Simulation summary

When VCo₃CaO₈ (#166) is calculated with r2SCAN meta-GGA, the maximum local spin moment is 0.020 Bohr magnetons.